DFT results

- Ru adatom on free-standing 1H-WS2 monolayer with a WS_6 vacancy, one W removed with all six nearest S, where it lands, in a periodic sheet of 74 atoms: HSE06+rVV10 on r2SCAN+rVV10 geometries E_HOMO − E_vac (atom side) -5.94 eV, lowest unoccupied level relative to vacuum on the atom side -5.42 eV
- the reaction Ru(CH2CHCH2)* + H* → Ru* + CH3CHCH2* on Ru(0001): rev-vdW-DF2 (remark: the saddle is only one stage's, and another may be higher; DFT didn't follow the whole path) Ru-C bond length in the transition state (breaking bond) 2.80 Å, length of the forming C-H bond in the transition state 1.12 Å, absolute value of the transition-state imaginary frequency, frozen slab 90 cm-1, transition-state net Bader charge of the adsorbate -0.27 e, ZPE difference between transition state and initial state 0.03 eV
- Si2N2O (amorphous), one He atom, at one cell's lowest site, centred 3.08 Å from the nearest atom of the undisturbed glass, closest contact He to O 3.08 Å: r2SCAN+rVV10 (remark: not checked against measurements; a learned potential made the glass) solution energy (relative to the free gas, negative if bound) -0.06 eV, ZPE correction to the solution energy 0.02 eV
- (101) surface of α-cristobalite SiO2 with 4.9 Q³ silanols per nm², reaction O-SiH3* + H → O-SiH2* + H2 (hydrogen abstraction by a radical; following O-H* + SiH3(NiPr2) → O-SiH3* + HNiPr2; the grafted Si is bonded to one O of the surface), 1.63 nm² cell: HSE06-D3(BJ)//r2SCAN+rVV10 with a ωB97M-V cluster correction (remark: not checked against measurements) ΔE_rxn (separated reactants → separated products) -0.45 eV, reaction energy ΔEr before product desorption, referenced to the separated reactants -0.53 eV, gaseous product desorption energy 0.08 eV
- breakup of surface-bound HCN into surface-bound CH and N fragments on (021)-oriented, Si-terminated C49 TiSi2 (crystal axes chosen so that a < c < b): harmonic transition-state theory on optB88-vdW//rev-vdW-DF2 (remark: the same calculation in rev-vdW-DF2 missed its lab check on barriers) log10 of the forward rate constant in s⁻¹ at 200 °C 5.0, log10 of the forward rate constant in s⁻¹ at 300 °C 6.4, log10 of the forward rate constant in s⁻¹ at 400 °C 7.4, log₁₀(k_−1/s⁻¹), reverse step, per site with θ = 1 for each reacting adsorbate, T = 300 °C -4.2, log10 of the reactive sticking coefficient at 300 °C 0.0
- perovskite SrTiO3 with 1 Y_Ti and 1 Ta_Ti substitutions in 4 formula units, lowest arrangement found, stress-free, space group P1, pseudocubic axes a ≤ b ≤ c: LDA (remark: not checked against measurements; omits the quantum motion that keeps real SrTiO3 non-polar; includes local shifts around the defects) average Ti polar off-centering along a 0.033 Å, average polar shift of Ti in the b direction 0.117 Å, mean Ti polar displacement along the c axis 0.129 Å
- amorphous Al2O3 surface bearing 7.2 OH groups per nm², Mo(CO)6 adsorbed on a full inhibitor layer of butyl(dimethylamino)dimethylsilane (bound by SiMe2(nBu)(NMe2) + H* → SiC6H15* + C2H7N; 2.7 per nm²), less one molecule per cell,, 1.11 nm² cell, gas at 10 Pa: transition-state theory on optB88-vdW//r2SCAN+rVV10 (remark: not checked against measurements; one patch of a glass that a learned potential made; the reference layer relaxed to a lower form; the slab has a lower form; with estimated vibrations) log10 θ_mol,eq (fractional, non-reactive) at 250 °C -7.1
- (11-20) slab in vacuum with 10 cation layers cleaved from bulk wurtzite ZnO (space group P6_3mc), with 1 × (O replaced by 2 F) on each face per 29 Å² cell: r2SCAN+rVV10 (remark: not checked against measurements) cation layer 1–2 spacing (surface layer = 1, avg. of both sides) 1.679 Å, cation layer 2–3 spacing (surface layer = 1, avg. of both sides) 1.569 Å, cation layer 3–4 spacing (surface layer = 1, avg. of both sides) 1.644 Å, cation layer 4–5 spacing (surface layer = 1, avg. of both sides) 1.599 Å, cation layer 5–6 spacing (surface layer = 1, avg. of both sides) 1.629 Å
- amorphous In-Ga-Zn-O (In:Ga:Zn = 2:1:2), O atom (neighbours Ga at 1.83 Å (which has 4 O), Ga at 1.95 Å (5 O), In at 2.21 Å (6 O); 3.92 Å from the defect) at an O vacancy (charge 0; the missing O was bonded to 2 In, 1 Ga and 1 Zn; nearest metals Zn at 1.5 Å, In at 1.9 Å, Ga at 2.5 Å, In at 2.6 Å and Zn at 3.1 Å): HSE06 ΔSCF on r2SCAN geometries (remark: not checked against measurements; a learned potential made the glass) O 1s binding energy relative to the average for oxygen in the defect-free film -0.13 eV
- single ruthenium adatom on W(110) whose surface layer is a quarter Ta: PBEsol (remark: not checked against measurements; the added element's arrangement is assumed) surface migration energy by the hopping mechanism, easiest direction 1.189 eV
- C_Si in CoSi2(111) (Si termination, depth 4.5 Å): RPBE on rescaled rev-vdW-DF2 geometries (remark: the same calculation in rev-vdW-DF2 missed its lab check on pure metals; the thin clean slab is slightly more stable with its upper planes slid; a whole plane shifted sideways, so it may depend on the slab's size; in this small cell a structure with slid planes lies lower) formation energy of substitutional C at the Si site with respect to CH4(g) − 2 H2(g) and Si(s) 4.29 eV
- P substituting for Al at the Σ5 (210)[001] symmetric tilt grain boundary in L1_2-Al3Sc, substituting on the most open Al site, one solute atom per 1.12 nm²: r2SCAN (remark: not checked against measurements) energy change on moving the solute from a substitutional site in bulk Al3Sc to the segregation site -0.48 eV
- gas-phase dissociative electron attachment e⁻ + TaMe → Ta⁻ + CH3: PBE0-D3(BJ)//ωB97X-D3(BJ) (remark: not checked against measurements; an atom's spin-orbit lowering may be too small) 0 K thermochemical threshold energy 2.40 eV
- amorphous In-Ga-Zn oxide (In:Ga:Zn = 2:2:1), In atom (bonded to 5 O; 3.32 Å from the defect) at interstitial H (charge +1; as a hydroxyl; nearest metals Zn at 2.3 Å, In at 2.5 Å, Zn at 2.6 Å, In at 2.6 Å and In at 2.8 Å): HSE06 on r2SCAN geometries (remark: such values missed their lab check, which had only other elements; a learned potential made the glass) C_Q (e²qQ/h) of ¹¹⁵In -182 MHz
- gas-phase reaction Hf(CH3O)(MeCp)2(CH3) + B(OH)(OSiH3)2 → Hf(OB(OSiH3)2)(MeCp)2(CH3) + CH3OH, second reactant: a molecular model of boron's hydroxyl; surface modeled: silica: ωB97X-D3(BJ) ΔS_rxn at 298 K and 1 bar -30.3 J/(mol K), ZPE contribution to the enthalpy of reaction -0.3 kJ mol⁻¹
- amorphous In-Ga-Zn-O (In:Ga:Zn = 2:1:1), In atom (bonded to 6 O; 3.32 Å from the defect) at interstitial H (charge -1; as a hydroxyl; nearest metals Ga at 2.5 Å, Ga at 2.6 Å, In at 2.8 Å, Ga at 3.1 Å and Ga at 3.1 Å): r2SCAN (remark: such values missed their lab check, which had only other elements; a learned potential made the glass; it may ionize in a larger cell; metals trap two of the electrons, and in HSE06 such forms are almost never as stable as charge +1; includes a lasting rearrangement of the glass; the sign means little, as η is near 1) C_Q (e²qQ/h) of ¹¹⁵In 66 MHz, asymmetry parameter η of the electric field gradient tensor 0.90
- diamond cubic Si (space group Fd-3m), Gd on Si's site: r2SCAN nearest-neighbour Gd–Si distance, charge state +1 2.70 Å, displacement of Gd from the lattice site in charge state +1 1.07 Å, nearest-neighbour Gd–Si distance, charge state 0 2.71 Å, displacement of Gd from the lattice site in charge state 0 1.03 Å, nearest-neighbour Gd–Si distance, charge state -1 2.72 Å, displacement of Gd from the lattice site in charge state -1 1.01 Å
- lanthanum-doped tetragonal ZrO2 (space group P42/nmc) with La on 18.8% of its cation sites and compensating vacancies on 4.69% of its O sites, stress-free, one quasi-random Zr26La6O61 cell: LDA (remark: not checked against measurements; the tetragonal cell is distorted, and is tetragonal only on average; nearer to cubic than to tetragonal) tr(ε∞)/3 5.36
- amorphous ternary oxide containing indium and gallium in a mole ratio of 1 to 1, Ga atom (bonded to 5 O; 2.66 Å from the defect) at an O vacancy holding one H (charge +1; as H on metal; the missing O was bonded to 2 In and 2 Ga; nearest metals In at 2.2 Å, Ga at 2.4 Å, Ga at 2.4 Å, In at 2.8 Å and Ga at 3.4 Å): LAK on r2SCAN geometries (remark: such values missed their lab check; a learned potential made the glass; the sign means little, as η is near 1) NQCC C_Q for Ga-71 13.9 MHz
- neutral Zn atom interacting with a neutral Ru atom in vacuum, lowest electronic state found, spin-unrestricted: scalar-relativistic r2SCAN 2M_S at R = 0.7 Å 0.00, 2M_S at R = 0.8 Å 0.00, 2M_S at R = 0.9 Å 0.00, 2M_S at R = 1 Å 0.00, 2M_S at R = 1.1 Å 0.00, 2M_S at R = 1.2 Å 0.00
- Zr on the Ti site at the 180° ferroelectric domain wall on the (110) plane in tetragonal PbTiO3, with a and b clamped to SrTiO3, charge 0, defect at (0.5, 0.5, 0.5) of the non-polar parent's cell, one defect per 91 Å² of wall: r2SCAN+rVV10 shortest bond distance around Zr at the energetically preferred domain-wall site 2.03 Å, Bader atomic charge of Zr in the minimum-energy configuration at the domain wall 2.65 e, minimum Zr bond length in the lower-energy domain 1.96 Å, q_Bader(Zr) in the preferred domain 2.63 e
- the gas-phase reaction Si(CH3)3(OCH3) + cyclo[OSiH2OSiH2] → Si(CH3)3(OSiH2OSiH2OCH3), second reactant: a molecular model of a siloxane ring of two Si; surface modeled: silica: PBE0-D3(BJ)//ωB97X-D3(BJ) (remark: not checked against measurements) enthalpy barrier at 298 K with respect to the free reactants on the singlet potential energy surface 23.8 kJ mol⁻¹
- reaction CoH(PF3)4(g) + SiCl4(g) + 3/2 H2(g) → CoSi(s) + 4 PF3(g) + 4 HCl(g): optB88-vdW//rev-vdW-DF2 (remark: this method missed its lab check, putting depositions too far uphill) reaction energy from total electronic energies 4.15 eV, reaction Gibbs energy at 200 °C with all gaseous species at partial pressures of 1 bar 0.46 eV, reaction Gibbs energy at 300 °C with all gaseous species at partial pressures of 1 bar -0.25 eV, reaction Gibbs energy at 400 °C with all gaseous species at partial pressures of 1 bar -0.95 eV
- the reaction 2 NH2* → NH3* + NH* on N/Ti-terminated TiN(100): harmonic transition-state theory on rev-vdW-DF2 (remark: this method missed its lab check on barriers) log10 of the forward rate constant in site⁻¹ s⁻¹ at 200 °C and unit coverages 8.0, log10 of the forward rate constant in site⁻¹ s⁻¹ at 300 °C and unit coverages 8.9, log10 of the forward rate constant in site⁻¹ s⁻¹ at 400 °C and unit coverages 9.6